Computed values

| compound | system | theory | remark | zero-point vibrational energy correction to the barrier from the adsorbed state [eV] | ΔZPE‡ (separated reactants → TS) [eV] |
|---|---|---|---|---|---|
| amorphous-phase SiO2, θ(F) = 4.1 nm⁻² | ligand transfer F* + CCl4 → Cl* + CFCl3, which hands Cl to a top Si atom (originally bonded to 3 O and 1 F), 1.45 nm² surface cell | r2SCAN+rVV10 | one patch of a glass that a learned potential made; the saddle covers only part of the step; the saddle may be that of another motion; the surface is metastable, as it has a lower form | -0.01 | 0.01 |